the gas-phase reaction La(C5Me5)3 → La(C5Me5)2 + C5Me5 by a collision-limit estimate on PBE0-D3(BJ) (remark: not checked against measurements; the functionals disagree widely) → log10 of an upper bound on the high-pressure rate constant in s⁻¹ at 200 °C -6.6, log10 of an upper bound on the high-pressure rate constant in s⁻¹ at 300 °C -1.5, log10 of an upper bound on the high-pressure rate constant in s⁻¹ at 400 °C 2.1
(2×2)-O_hcp/Ru(0001) at θ_O = 0.25, Cl atom (in Cl4W; bonded to W, and to 2 Ru of the surface; Cl-W 2.75 Å, Cl-surface Ru 2.52 Å) of reacted WCl6 (split into Cl4W (on O and Ru) and 2 × Cl (on Ru)), coverage = 0.99/nm2 by PBEsol ΔSCF on r2SCAN+rVV10 geometries (remark: its lab check passed, but had no case like this; other products may be lower) → E<sub>B</sub>(Cl 2p3/2) (E<sub>F</sub> = 0, calibrated to one experimental line) 198.58 eV
α-cristobalite SiO<sub>2</sub>(101) with a single-silanol density of 4.9 nm⁻², reaction O-BH2* + H2O → O-BH(OH)* + H2 (co-reactant's ligand exchange; following O-H* + BH3 → O-BH2* + H2; the grafted B is bonded to one O of the surface), lateral cell size 1.63 nm² by r2SCAN+rVV10 (remark: this method missed its lab check on barriers) → activation energy from the adsorbed state 0.76 eV, TS energy relative to isolated reactants -0.18 eV, transition-state energy relative to the adsorbed products 1.27 eV
transition state for the gas-phase protolysis reaction MoI<sub>4</sub> + HCl → MoClI<sub>3</sub> + HI, on the S = 1 surface by ωB97X-D3(BJ) → imag. freq. (abs. value) 324 1/cm, sum of Hirshfeld atomic charges Σq over the fragment from reactant 1 -0.09 e, net spin population (α − β) on the first reactant moiety 1.98
hydroxylated monoclinic HfO2(-111), with 2.3 terminal OH and 2.3 bridging OH per nm², gain peak (mostly the antisymmetric C-H stretch of CH3 bonded to Al) in the infrared difference spectrum (after less before, reacting groups only, field normal to the surface, 20 cm-1 line width) of the step O-H* + AlMe3 → O-AlMe2* + CH4, 1.3 nm² cell by r2SCAN+rVV10 (remark: such values missed their lab check in r2SCAN+rVV10; the product may have lower forms) → band position (harmonic approximation) 3068 1/cm
Fe/Pt(100), single adatom at a close-packed step by transition-state theory on RPBE with r2SCAN+rVV10's prefactor (remark: the same calculation in r2SCAN+rVV10 missed its lab check on barriers) → hopping rate per path along the step edge, at its foot, at 25 °C 1.3 s⁻¹, hopping rate per path along the step edge, at its foot, at 100 °C 450 s⁻¹, hopping rate per path along the step edge, at its foot, at 250 °C 360000 s⁻¹, hopping rate per path along the step edge, at its foot, at 400 °C 1.4e+07 s⁻¹
amorphous Ga-Zn oxide (Ga:Zn = 1:1), O atom (bonded to 1 Ga and 3 Zn at 1.85 to 2.11 Å), defect-free, quenched sample 5 by HSE06 on r2SCAN geometries (remark: such values missed their lab check; a learned potential made the glass) → ¹⁷O quadrupole coupling constant (C_Q) 2.71 MHz
hydroxylated anatase TiO2(001), with 4.7 terminal OH per nm², Xe atom (bonded to 2 F) of intact adsorbed XeF2, coverage 0.78 per nm² by r2SCAN on r2SCAN+rVV10 geometries (remark: the real surface's full reconstruction is left out; at best metastable, as a reacted form is lower; less sure, as electrons probably drifted into a level that the hole pulls down) → net Bader charge of the core-ionized xenon atom, core-hole charge included 1.51 e, adsorbate's uptake of Bader electrons in response to core ionisation (overstates the charge transfer) 0.44